At the r²SCAN level, the C–Sc complex (C_O–Sc_Hf) in orthorhombic hafnium dioxide (HfO2) (space group Pca21) (C1-symmetric defect at the 3-fold O site, q = +3) shows an average distance between the defect C atom and 2 neighboring O atoms of 1.316 Å and a net integrated spin magnetization of 0 Bohr magnetons.